{"formula": "CdZn4O5", "sg": "I-4", "case": "(100) surface, 7.3 Å film", "xc": "hybrid DFT (HSE06)", "CBM depth below vacuum [eV]": 4.5}
{"formula": "ScAl2", "sg": "P63/mmc", "case": "(10-10) surface, 13.8 Å film", "xc": "MVS", "electronic DOS in a window of about ±0.2 eV centered on the Fermi energy [states/eV per atom]": 0.609}
{"formula": "Ag-Cu compound AgCu8", "sg": "R-3, rhombohedral", "xc": "hybrid DFT (HSE06)", "remark": "doubtful: it includes the strain energy of another functional's geometry", "enthalpy of formation [eV atom⁻¹]": 0.0}
{"formula": "ScAgP2Se6", "case": "tellurium incorporated on the selenium sublattice (Te_Se) in a sheet, 1/18 substitution", "xc": "HISS", "CBM depth below vacuum [eV]": 3.6}
{"formula": "Zr5S2", "sg": "C2/c", "case": "(001) surface, 9.6 Å film", "xc": "DFT (r2SCAN)", "E_vac − E_F [eV]": 3.5}
{"formula": "stannite CZTSe", "case": "ruthenium incorporated on the copper sublattice (Ru_Cu), 1/8 substitution", "xc": "DFT (PBEsol)", "remark": "doubtful: the moment doesn't fit the electron count, so bands are partly filled on this k-mesh", "computed gap between the highest occupied and lowest unoccupied levels [eV]": 0.000}
{"formula": "L12 MnNi3", "case": "tin incorporated on the manganese sublattice (Sn_Mn), 25% Sn-doped", "xc": "OFR2", "electronic DOS in a window of about ±0.4 eV centered on the Fermi energy [states/eV per atom]": 0.825, "spin polarisation of the electronic states near the Fermi level [%]": -14.54, "total spin magnetic moment of the cell [μ_B]": 16, "maximum local spin moment [μ_B]": 3.427}
{"formula": "Pt-Ag compound PtAg", "sg": "P-3m1, trigonal", "case": "(10-11) surface, 9.3 Å slab", "xc": "DFT (PBEsol)", "E_vac − E_F [eV]": 4.8}
{"formula": "barium vanadium nickel phosphide BaVNiP2", "sg": "I-4m2, tetragonal", "case": "(100) surface, 3.9 Å slab", "xc": "PBEsol+DMFT", "long-time d-shell moment in the paramagnet (maximum over sites) [μ_B]": 1.488, "largest unscreened (instantaneous) d-shell local moment [μ_B]": 2.195}
{"formula": "Mg2Ti4CN", "sg": "P-3m1, trigonal", "case": "(11-20) surface, 4.6 Å slab", "xc": "hybrid DFT (HSE06)", "electronic DOS in a window of about ±0.2 eV centered on the Fermi energy [states/eV per atom]": 0.592}
{"formula": "NaAgZnCdIn2S6", "sg": "Pm, monoclinic", "xc": "PET-MAD-S 1.6 (machine-learned potential)", "bulk modulus B_0 [GPa]": 51}
{"formula": "barium zinc silicide BaZn2Si2", "sg": "I4/mmm, tetragonal", "case": "(100) surface, 6.7 Å slab", "xc": "BEEF-vdW", "electronic DOS in a window of about ±0.2 eV centered on the Fermi energy [states/eV per atom]": 0.440}